Computed values

GGA-PBE gives a neutral lithium-site vacancy (VLi) in hexagonal NaLiO (space group P63/mmc, hexagonal) (24-atom cell) (remark: doubtful: the moment doesn't fit the electron count, so bands are partly filled on this k-mesh) a net spin moment of the cell of 0.884 μB and a largest spin moment on one atom of 0.240 μB. PBE+D3(BJ) predicts that a tantalum-for-tungsten substitution (TaW) (next to 5 S and 1 Se) in monoclinic W3S5Se (space group Cm, monoclinic) (1 in 9) has a lattice constant a of 12.19 Å, a lattice constant b of 3.202 Å, a lattice constant c of 9.540 Å, a mean distance from the doped site to its 6 nearest neighbours of 2.464 Å and a change in volume per atom of -0.040 %. Experiment gives Ag (phase not stated) a work function of 4.3 eV (average of many determinations). GGA-PBEsol gives the (10-10) face of hcp Ag (12.4 Å film) a work function of 4.54 eV. revPBE gives the (001) surface of B33 ZrNi (space group Cmcm) (6.1 Å film) (remark: doubtful: it includes the strain energy of another functional's geometry) a surface energy of 2.04 J/m².